{"compound": "Br2 Li5 N1", "space_group": "Immm, no. 71", "method": "r2SCAN+D4", "static dielectric constant": 7.5}
{"compound": "Ba2 Br3 I1 O8", "space_group": "C2, no. 5", "method": "DFT-PBEsol", "static dielectric constant": 7.4}
{"compound": "KCaSb", "space_group": "P63/mmc", "method": "DFT-PBEsol", "remark": "doubtful", "static dielectric constant": 18.9}
{"compound": "Cs1 H1 Na1 P1", "space_group": "P3m1, no. 156", "method": "DFT-r2SCAN", "static dielectric constant": 9.3}
{"compound": "Au2 Ge1 Hg1 S2 Se2", "space_group": "C2, no. 5", "method": "DFT-PBEsol", "remark": "doubtful", "static dielectric constant": 13.2}
{"compound": "Cd1 Mg2 Se5 Zn2", "space_group": "I4̄m2, no. 119", "method": "DFT-r2SCAN", "static dielectric constant": 8.4}
{"compound": "Ca3 Cd1 O4", "space_group": "Cmmm, no. 65", "method": "SG4", "static dielectric constant": 16.0}
{"compound": "Ga1 Li1 S1 Se1", "space_group": "I2₁2₁2₁, no. 24", "method": "DFT-r2SCAN", "static dielectric constant": 7.7}
{"compound": "As2 O3", "space_group": "P31c, no. 159", "system": "at 2.5 GPa", "method": "DFT-PBEsol", "static dielectric constant": 13.0, "measured": "As2 O3 (senarmontite type, Fd-3m) at ambient pressure: static permittivity = 3.3"}
{"compound": "LiHClBr", "space_group": "Cm", "method": "DFT-r2SCAN", "static dielectric constant": 4.4}
{"compound": "Ca4 Ge1 S5", "space_group": "I4, no. 79", "method": "DFT-PBEsol", "static dielectric constant": 23.2}
{"compound": "Ga1 O4 P1", "space_group": "F4̄3m, no. 216", "method": "r2SCAN+D3(BJ)", "static dielectric constant": 3.9, "measured": "Ga1 O4 P1 (P3121): static permittivity = 6.1 (along a, constant stress)"}
{"compound": "Ag1 Ge1 O4 Sc1", "space_group": "I4̄, no. 82", "system": "on the lattice of AgAlGeO4", "method": "DFT-PBEsol", "static dielectric constant": 8.5}
{"compound": "Ge1 O8 Si1 Zr2", "space_group": "I4̄m2, no. 119", "method": "DFT-PBEsol", "static dielectric constant": 14.2}
{"compound": "Be1 Se1 Te4 Zn4", "space_group": "Imm2, no. 44", "method": "DFT-PBEsol", "static dielectric constant": 11.0}
{"compound": "Ga1 Mg1 Se2 Te2 Tl1", "space_group": "C2, no. 5", "method": "DFT-r2SCAN", "remark": "doubtful", "static dielectric constant": 13.6}